First-principles data

Task: estimate the HSE06 on r2SCAN+rVV10 geometries result for antipolar Pbca-HfO2 with 9.38% of the host cations replaced by yttrium and 9.38% by phosphorus (stress-free, one quasi-random Hf26Y3P3O64 cell) (remark: not checked against measurements).
Answer: ΔE vs. monoclinic (P2_1/c) 78.0 meV per formula unit